Calculated properties

With AMSET in r2SCAN with spin-orbit coupling, we obtain for AlCuSi2As4 [No. 82] (temperature: 300, carriers: holes, doping: 18) a Seebeck coefficient with 10¹⁸ holes per cm³ at 300 K by AMSET of 436 μV/K. With AMSET in r2SCAN, we obtain for α-GaN (temperature: 300, carriers: holes, doping: 18) a Seebeck coefficient with 10¹⁸ holes per cm³ at 300 K by AMSET of 591 μV/K.